| crystal | space group | system | theory | 589 nm reflectivity [%] | n(589 nm) | Im(ñ) at 589 nm | n(193 nm) | Im(ñ) at 193 nm |
|---|---|---|---|---|---|---|---|---|
| Ti3Nb3Pb2 | R32 | in the Ti3Nb3Pt2 lattice | MS0 | 58.96 | 3.256 | 3.690 | 1.898 | 2.320 |
| USb2 | P4/nmm | - | LDA | 54.28 | 3.705 | 3.205 | 1.358 | 2.793 |